Computed values

At the HSE06 level, O4 Pb2 V1 (space group I4/mmm, No. 139) (lattice fixed to that of Ba$_2$VO$_4$) shows a net spin moment of 0.14 μB/atom.
According to r²SCAN, Fe3 Mn4 Ni1 (space group Fmmm, No. 69) has a net spin moment of 1.70 μB/atom.
According to optB86b-vdW, Co1 Hf1 Mn1 Pt1 (space group Pmmm, No. 47) (under biaxial strain of +1% in the (001) plane, other dimensions fixed) has a net spin moment of 0.95 μB/atom.
According to WC, Cu3 Mn1 Zn4 (space group P4/mmm, No. 123) has a net spin moment of 0.32 μB/atom.